{"formula": "Ni3Si", "sg": "Pm-3m", "case": "L12 structure, in tension along [110], other stresses relaxed", "xc": "r²SCAN", "Young's modulus E in the linear elastic regime [GPa]": 327}